| Compound | Symmetry | Case | Functional | Volume [A^3/atom] |
|---|---|---|---|---|
| CsNaTiSe3 | Cmcm | - | r²SCAN+rVV10 | 29.8 |
| NbRuH6 | Fm-3m | - | PBE | 10.8 |
| BiI2Cl | C2/m | - | r²SCAN+rVV10 | 39.4 |
| HgI4 | C2/c | no spin | r²SCAN+rVV10 | 42.0 |